Relaxed structures from a DFT study of interstitial H at the In core of the perfect 60° dislocation in InP (F-43m)

They can include metastable forms and reference structures, such as a clean host or a free molecule. Learned potentials proposed many of the starting structures, and made any amorphous part.

The defect in the dipole's cell (HIn288P288, charge -1), relaxed in r2SCAN:
577
Lattice="19.6787 -20.5315 -0.9592 23.5939 20.5315 0.4259 0 0 16.707" pbc="T T T"
P 23.922 -3.849 -0.058
In 19.048 -2.97 -0.064
P 16.707 -3.878 0.041
In 26.333 -2.983 -0.048
P 21.703 -7.255 0.126
P 29.084 -7.18 0.14
In 24.109 -6.405 0.093
P 31.563 -3.549 0.084
P 21.517 -17.525 0.211
In 23.973 -16.65 0.204
P 24.135 -14.083 0.225
In 26.581 -13.249 0.23
P 26.639 -10.663 0.194
In 21.77 -9.814 0.201
In 29.074 -9.79 0.218
In 16.903 -6.416 0.209
In 31.507 -6.197 0.192
P 11.418 -0.628 0.237
In 16.795 -16.68 0.266
P 16.942 -14.125 0.337
In 19.336 -13.239 0.263
P 19.371 -10.683 0.262
In 14.618 -9.847 0.399
P 14.548 -7.317 0.41
In 34.184 -2.86 0.386
P 12.24 -10.71 0.537
In 12.059 -3.082 0.454
In 9.822 -6.613 0.644
P 42.158 -0.465 0.582
P 34.997 -0.384 0.579
In 37.474 0.428 0.576
P 7.406 -7.325 0.771
P 9.8 -4.124 0.802
In 31.383 0.771 0.757
P 37.993 2.952 0.762
In 5.353 -2.927 0.932
In 33.411 4.073 0.914
In 35.849 7.304 0.888
P 33.434 6.581 1.004
P 6.041 -0.442 1.141
In 1.329 0.473 1.105
In 31.009 10.689 1.116
In 8.572 0.391 1.163
P 9.212 2.906 1.195
P 31.056 3.272 1.193
In 28.648 7.372 1.222
P 28.607 9.897 1.232
In 11.793 3.615 1.28
P 11.77 6.262 1.258
P 26.303 6.426 1.325
In 14.184 7.219 1.324
P 14.202 9.835 1.258
P 21.481 9.816 1.347
In 16.64 10.68 1.326
In 23.88 10.696 1.317
P 16.721 13.262 1.321
P 23.946 13.254 1.347
In 26.339 14.159 1.303
P 16.853 2.96 1.45
In 26.451 3.875 1.376
P 19.111 6.393 1.389
In 21.517 7.253 1.381
In 19.166 14.1 1.363
P 19.396 16.662 1.423
P 26.54 16.709 1.394
In 21.854 17.551 1.433
P 14.919 -0.552 1.468
P 24.102 2.965 1.493
In 19.261 3.827 1.484
In 17.259 0.408 1.637
P 22.15 -0.459 1.736
P 29.317 -0.367 1.738
In 24.517 0.43 1.739
P 20.276 -3.847 2.045
In 22.658 -2.984 2.005
P 27.673 -3.791 2.072
In 15.497 -3.002 2.111
In 30.097 -2.815 2.09
P 25.369 -7.238 2.193
In 20.481 -6.397 2.208
In 27.79 -6.362 2.21
P 17.93 -17.565 2.345
In 20.348 -16.654 2.302
P 20.518 -14.096 2.345
In 22.935 -13.226 2.313
P 22.986 -10.661 2.291
P 30.273 -10.714 2.319
In 25.408 -9.81 2.274
P 18.103 -7.275 2.297
P 32.722 -7.149 2.3
In 15.79 -13.241 2.436
In 18.18 -9.822 2.355
In 35.194 -6.372 2.441
P 15.799 -10.7 2.475
In 13.357 -6.479 2.512
P 13.218 -3.958 2.521
P 35.381 -3.794 2.479
In 11.042 -9.91 2.642
In 37.899 -2.984 2.553
H 32.302 0.457 2.565
P 11.01 -7.401 2.714
P 38.567 -0.48 2.669
In 41.017 0.435 2.665
In 34.109 0.713 2.717
In 6.281 -6.437 2.878
In 8.772 -3.17 2.919
In 36.92 3.905 2.861
P 6.37 -3.901 3.001
P 34.509 3.184 3
P 36.999 6.437 2.962
In 32.239 7.369 3.113
P 2.456 -0.423 3.188
In 4.922 0.47 3.225
P 32.213 9.886 3.185
P 9.524 -0.728 3.282
P 5.478 3.001 3.25
In 7.989 3.804 3.279
In 29.898 4.056 3.273
P 8.102 6.39 3.283
P 29.846 6.575 3.3
In 10.566 7.197 3.333
In 27.437 10.739 3.331
In 12.999 10.76 3.331
In 13.556 0.262 3.432
P 13.135 2.846 3.391
P 15.447 6.376 3.429
In 25.11 7.282 3.416
P 17.857 9.815 3.419
P 25.062 9.835 3.401
In 20.278 10.67 3.435
P 20.359 13.236 3.448
P 27.474 13.277 3.382
In 22.776 14.117 3.443
P 27.621 3.033 3.494
In 15.551 3.788 3.506
P 22.728 6.4 3.476
In 17.871 7.238 3.467
P 23.006 16.674 3.513
In 25.427 17.596 3.493
P 20.512 2.971 3.592
In 22.895 3.844 3.566
P 18.535 -0.453 3.77
In 20.909 0.427 3.788
In 28.109 0.53 3.762
P 25.773 -0.443 3.854
P 23.932 -3.835 4.119
In 19.048 -2.97 4.113
In 26.343 -2.962 4.12
P 16.707 -3.878 4.218
P 31.562 -3.547 4.248
P 21.709 -7.249 4.303
P 29.086 -7.178 4.314
In 24.114 -6.395 4.269
P 21.513 -17.525 4.384
In 16.792 -16.68 4.44
In 23.971 -16.65 4.379
P 24.134 -14.083 4.401
In 19.336 -13.237 4.439
In 26.581 -13.248 4.406
P 19.374 -10.681 4.439
P 26.64 -10.662 4.37
In 21.773 -9.809 4.378
In 29.075 -9.789 4.394
In 16.902 -6.416 4.385
In 31.511 -6.198 4.361
P 11.42 -0.629 4.414
P 16.942 -14.125 4.514
In 14.616 -9.848 4.576
P 14.547 -7.318 4.587
In 12.059 -3.082 4.631
In 34.188 -2.878 4.559
P 12.239 -10.713 4.714
P 42.148 -0.462 4.743
In 9.822 -6.614 4.821
P 34.99 -0.398 4.803
In 37.469 0.434 4.766
P 7.406 -7.328 4.948
P 37.986 2.958 4.939
P 9.799 -4.125 4.979
In 5.354 -2.927 5.109
In 33.428 4.069 5.143
In 35.849 7.301 5.067
P 33.432 6.577 5.187
P 6.047 -0.443 5.315
In 8.576 0.391 5.34
In 1.323 0.473 5.275
P 31.07 3.221 5.344
In 31.012 10.685 5.291
P 9.213 2.906 5.371
P 11.77 6.262 5.434
In 28.65 7.372 5.395
P 14.203 9.835 5.433
P 28.609 9.896 5.41
In 11.794 3.615 5.457
P 26.302 6.435 5.509
In 14.184 7.219 5.5
P 21.481 9.816 5.524
In 16.64 10.681 5.499
In 23.879 10.695 5.494
P 16.72 13.265 5.491
P 23.947 13.253 5.524
In 19.167 14.099 5.537
In 26.339 14.159 5.482
P 14.917 -0.553 5.646
P 16.852 2.96 5.627
In 26.439 3.888 5.575
P 19.11 6.393 5.566
In 21.515 7.254 5.56
P 19.398 16.661 5.595
P 26.541 16.708 5.57
In 21.856 17.551 5.607
P 24.097 2.968 5.673
In 19.26 3.827 5.66
In 17.257 0.408 5.814
P 22.16 -0.455 5.911
P 29.31 -0.409 5.909
In 24.528 0.434 5.901
P 20.279 -3.844 6.221
P 27.678 -3.79 6.246
In 22.662 -2.98 6.181
In 31.408 0.871 6.197
In 15.497 -3.002 6.288
In 30.123 -2.876 6.288
P 25.371 -7.234 6.369
In 20.484 -6.394 6.385
In 27.794 -6.365 6.385
P 17.929 -17.563 6.52
In 20.348 -16.653 6.477
P 20.518 -14.095 6.521
In 22.935 -13.225 6.489
P 22.987 -10.659 6.467
P 30.274 -10.714 6.495
In 18.183 -9.819 6.532
In 25.409 -9.808 6.45
P 18.105 -7.272 6.474
P 32.723 -7.149 6.474
In 15.796 -13.234 6.614
In 35.197 -6.379 6.616
P 15.802 -10.695 6.652
In 13.357 -6.48 6.689
P 13.218 -3.959 6.697
P 35.388 -3.801 6.652
In 37.907 -2.989 6.728
In 11.043 -9.911 6.821
P 38.581 -0.485 6.84
In 41.029 0.436 6.837
P 11.01 -7.402 6.891
In 34.042 0.676 6.954
In 36.938 3.919 7.048
In 6.28 -6.438 7.054
In 8.771 -3.171 7.096
P 37.005 6.447 7.142
P 6.369 -3.902 7.179
P 34.55 3.159 7.198
In 32.251 7.371 7.3
P 2.462 -0.422 7.353
In 4.926 0.471 7.396
P 5.48 3.002 7.424
P 32.213 9.886 7.364
P 9.522 -0.729 7.461
In 7.989 3.805 7.454
In 29.913 4.061 7.451
P 8.102 6.391 7.459
P 29.856 6.571 7.47
In 10.567 7.197 7.509
In 27.437 10.736 7.51
In 13 10.759 7.506
In 13.553 0.261 7.608
P 13.134 2.845 7.568
P 15.446 6.375 7.605
In 17.869 7.237 7.643
In 25.107 7.287 7.599
P 17.856 9.813 7.593
P 25.06 9.838 7.581
In 20.277 10.67 7.611
P 20.359 13.235 7.622
P 27.474 13.275 7.56
In 22.775 14.116 7.618
P 27.638 3.019 7.669
In 15.549 3.787 7.682
In 22.891 3.845 7.748
P 22.727 6.401 7.654
P 23.008 16.673 7.686
In 25.428 17.598 7.668
P 20.509 2.972 7.77
P 18.537 -0.453 7.945
P 25.763 -0.46 8.027
In 20.911 0.429 7.961
In 28.087 0.508 7.971
P 23.933 -3.838 8.295
In 19.048 -2.97 8.289
In 26.347 -2.978 8.302
In 24.115 -6.397 8.446
P 16.707 -3.878 8.395
P 31.577 -3.558 8.441
P 26.64 -10.661 8.546
P 21.709 -7.249 8.479
P 29.087 -7.178 8.491
In 31.516 -6.211 8.542
P 21.519 -17.522 8.557
In 16.8 -16.677 8.621
In 23.975 -16.648 8.554
P 24.136 -14.081 8.576
In 19.339 -13.236 8.616
In 26.582 -13.247 8.582
P 19.375 -10.679 8.616
In 21.774 -9.809 8.554
In 29.075 -9.79 8.57
In 16.902 -6.416 8.562
P 11.418 -0.63 8.592
P 16.945 -14.123 8.691
In 34.21 -2.887 8.739
In 14.615 -9.849 8.753
P 14.547 -7.319 8.764
In 12.058 -3.084 8.807
P 12.238 -10.715 8.893
P 42.178 -0.468 8.903
In 37.499 0.436 8.939
In 9.82 -6.615 8.998
P 35.034 -0.417 8.984
P 7.405 -7.329 9.125
P 37.997 2.962 9.124
P 9.798 -4.126 9.156
In 35.846 7.298 9.249
In 5.352 -2.925 9.285
In 33.436 4.049 9.32
In 1.343 0.474 9.443
P 33.433 6.561 9.37
P 6.04 -0.44 9.493
In 8.571 0.391 9.517
P 9.211 2.905 9.548
P 31.082 3.177 9.519
In 31.009 10.685 9.469
In 11.792 3.614 9.633
P 11.769 6.261 9.611
In 28.654 7.354 9.574
P 14.202 9.833 9.61
P 28.61 9.882 9.584
P 19.107 6.394 9.743
P 26.303 6.425 9.682
In 14.184 7.217 9.677
In 21.512 7.256 9.737
P 21.478 9.818 9.702
In 16.64 10.674 9.674
In 23.876 10.698 9.673
P 16.723 13.255 9.664
P 23.943 13.256 9.702
In 19.168 14.095 9.712
In 26.336 14.164 9.657
P 26.538 16.713 9.748
P 14.916 -0.553 9.821
P 16.85 2.96 9.803
P 24.104 2.966 9.847
In 19.258 3.828 9.838
In 26.452 3.877 9.758
P 19.403 16.656 9.77
In 21.861 17.55 9.782
In 17.256 0.408 9.989
P 22.156 -0.457 10.083
P 29.335 -0.408 10.096
In 24.524 0.432 10.079
P 20.278 -3.844 10.397
P 27.679 -3.794 10.428
In 22.661 -2.982 10.358
In 31.465 0.826 10.422
P 25.371 -7.235 10.547
In 15.496 -3.002 10.464
In 30.123 -2.88 10.473
P 22.989 -10.658 10.644
In 25.411 -9.808 10.628
In 20.483 -6.395 10.561
In 27.795 -6.368 10.564
P 17.946 -17.559 10.696
In 20.36 -16.65 10.653
P 20.523 -14.092 10.698
In 22.939 -13.223 10.666
P 30.272 -10.716 10.672
In 18.183 -9.819 10.708
P 18.105 -7.272 10.65
P 32.724 -7.157 10.656
In 15.796 -13.236 10.792
P 15.802 -10.696 10.829
In 35.2 -6.396 10.789
P 35.402 -3.826 10.823
In 13.356 -6.481 10.866
P 13.217 -3.959 10.874
In 37.915 -2.991 10.904
In 11.041 -9.912 10.998
P 38.654 -0.5 10.981
In 41.078 0.438 10.996
P 11.009 -7.403 11.068
In 34.112 0.651 11.142
In 6.279 -6.435 11.23
In 36.932 3.916 11.23
In 8.77 -3.17 11.272
P 37.005 6.445 11.322
P 6.368 -3.9 11.355
P 34.545 3.15 11.388
P 2.454 -0.419 11.539
In 32.245 7.368 11.476
P 32.211 9.884 11.54
P 9.521 -0.728 11.637
In 4.92 0.471 11.577
P 5.478 3.002 11.602
In 7.988 3.804 11.631
In 29.936 4.027 11.648
P 8.101 6.39 11.636
P 29.859 6.546 11.644
P 13.133 2.846 11.745
In 10.566 7.196 11.686
In 27.434 10.739 11.678
In 12.999 10.753 11.684
P 27.472 13.277 11.732
In 13.554 0.262 11.785
P 27.646 3.003 11.844
P 15.445 6.376 11.783
P 22.727 6.4 11.828
In 17.869 7.239 11.822
In 25.108 7.28 11.773
P 17.855 9.816 11.773
P 25.06 9.834 11.754
In 20.275 10.671 11.79
P 20.356 13.237 11.803
In 22.772 14.12 11.798
In 25.426 17.6 11.847
P 20.511 2.972 11.945
In 15.549 3.788 11.86
In 22.895 3.844 11.923
P 23.005 16.677 11.867
P 18.532 -0.454 12.119
In 20.905 0.428 12.133
P 25.752 -0.465 12.199
In 28.085 0.485 12.157
P 23.928 -3.842 12.472
In 19.047 -2.971 12.466
In 26.341 -2.98 12.484
In 24.113 -6.4 12.624
P 16.706 -3.879 12.571
P 31.581 -3.558 12.619
P 21.518 -17.523 12.739
In 23.974 -16.649 12.733
P 26.64 -10.662 12.723
In 21.774 -9.81 12.731
In 29.075 -9.791 12.748
P 21.707 -7.251 12.656
P 29.087 -7.18 12.67
In 16.901 -6.417 12.739
In 31.515 -6.208 12.721
In 16.812 -16.674 12.795
P 24.136 -14.082 12.754
In 19.343 -13.235 12.793
In 26.582 -13.248 12.76
P 19.375 -10.679 12.792
P 11.418 -0.629 12.768
P 16.95 -14.121 12.867
In 14.614 -9.85 12.93
P 14.546 -7.319 12.94
In 34.222 -2.908 12.905
In 12.059 -3.082 12.984
P 12.237 -10.716 13.069
P 35.208 -0.496 13.08
P 42.159 -0.459 13.102
In 37.613 0.428 13.082
In 9.821 -6.614 13.175
P 7.405 -7.325 13.3
P 9.799 -4.124 13.332
P 38.015 2.962 13.296
In 35.84 7.296 13.425
In 5.352 -2.926 13.462
In 33.398 4.049 13.494
P 33.426 6.563 13.547
In 1.331 0.474 13.632
In 31.008 10.689 13.643
P 6.04 -0.441 13.671
In 8.571 0.391 13.694
P 9.211 2.905 13.725
P 31.055 3.174 13.744
In 28.647 7.366 13.733
In 11.793 3.614 13.811
P 11.769 6.262 13.788
P 14.202 9.834 13.789
P 28.607 9.891 13.751
In 23.878 10.697 13.848
In 26.337 14.161 13.834
In 26.464 3.866 13.936
P 19.109 6.394 13.92
P 26.304 6.417 13.854
In 14.184 7.218 13.855
In 21.515 7.254 13.914
P 21.48 9.817 13.878
In 16.639 10.679 13.857
P 16.718 13.261 13.851
P 23.944 13.256 13.878
In 19.164 14.098 13.893
P 26.538 16.711 13.925
P 14.918 -0.552 13.999
P 16.852 2.96 13.98
P 24.107 2.968 14.021
In 19.26 3.828 14.014
P 19.4 16.661 13.953
In 21.857 17.556 13.962
In 17.259 0.408 14.167
In 24.506 0.431 14.246
P 22.143 -0.461 14.254
P 29.299 -0.413 14.276
In 31.518 0.727 14.431
In 22.658 -2.985 14.535
P 20.275 -3.847 14.574
P 27.67 -3.8 14.606
In 15.497 -3.001 14.641
In 30.11 -2.862 14.637
P 25.367 -7.241 14.723
In 20.481 -6.397 14.738
In 27.789 -6.371 14.742
In 20.355 -16.653 14.834
In 22.937 -13.226 14.844
P 22.986 -10.662 14.821
In 25.408 -9.812 14.805
P 18.103 -7.274 14.827
P 32.721 -7.151 14.836
P 17.939 -17.562 14.878
P 20.52 -14.095 14.876
P 30.273 -10.715 14.85
In 18.181 -9.821 14.884
In 15.795 -13.238 14.965
P 15.801 -10.698 15.005
In 13.358 -6.478 15.042
In 35.194 -6.38 14.978
P 35.385 -3.805 15.024
P 13.218 -3.957 15.051
In 37.903 -2.986 15.082
In 34.151 0.626 15.109
In 11.043 -9.907 15.173
P 11.011 -7.399 15.245
P 38.611 -0.49 15.21
In 41.048 0.437 15.204
In 6.28 -6.437 15.407
In 8.771 -3.17 15.449
In 36.923 3.908 15.396
P 6.369 -3.901 15.531
P 34.543 3.125 15.533
P 37.005 6.439 15.493
In 32.236 7.382 15.646
P 2.453 -0.421 15.719
P 32.212 9.897 15.715
P 9.522 -0.728 15.813
In 4.92 0.471 15.755
P 5.478 3.002 15.78
In 7.988 3.804 15.809
In 29.921 4.094 15.816
P 8.101 6.39 15.813
P 29.838 6.602 15.819
P 13.134 2.846 15.922
In 10.566 7.196 15.863
In 25.113 7.281 15.944
P 25.062 9.834 15.929
In 27.438 10.734 15.855
In 12.999 10.758 15.862
P 27.474 13.273 15.909
In 13.555 0.262 15.962
P 27.655 2.994 16.022
In 15.55 3.788 16.036
P 15.446 6.376 15.96
P 22.731 6.398 16.005
In 17.87 7.239 15.998
P 17.856 9.815 15.951
In 20.277 10.671 15.967
P 20.357 13.238 15.98
In 22.774 14.119 15.974
P 23.005 16.677 16.044
In 25.426 17.599 16.024
P 20.511 2.971 16.121
In 22.895 3.841 16.097
P 18.537 -0.453 16.298
In 20.911 0.427 16.315
In 28.029 0.449 16.326
P 25.699 -0.478 16.372
